Calculated properties

At the LDA level, A15 Ta3Sn shows a density of electronic states g(E) within roughly 0.2 eV on either side of the Fermi level of 1.192 states/eV per atom.

At the PBEsol level, HfTaC2 in P-4m2 (ε_biax = +1% in the (100) plane) shows a density of electronic states g(E) within roughly 0.2 eV on either side of the Fermi level of 0.332 states/eV per atom, an average Fermi velocity of 5.953 10⁵ m/s, an E_strain of 2.901 meV/atom and an average of the two in-plane principal stresses (tension taken as positive) of 3.250 GPa.